First-principles data

1. Ag3In2GaO6 (C2/m): LDA formation energy referenced to the R$\bar{3}$m phases of AgInO$_{2}$ and AgGaO$_{2}$ 11.35 meV/atom